| Compound | Symmetry | Theory | Result |
|---|---|---|---|
| Ti₃MoAl | Cmcm | r2SCAN | shortest Ti–Mo bond length 2.71 angstrom; shortest Ti–Al bond length 2.72 angstrom |
| V₄W₅ | C2/m | r2SCAN | shortest V–W bond length 2.65 angstrom |